According to DFT-r2SCAN, a Si dangling bond (backed by two Si and one O) with added CH3 near the interface of HfO2/SiO2 on Si(001) (0.5 Å into the Si from interface 4, the lower (001) face of Si against SiO2) (remark: one site in one model; shallow levels aren't counted; a lower structure may be missing; its depth differs with its charge) has a stable charge across the gap of Si of 0.00 e.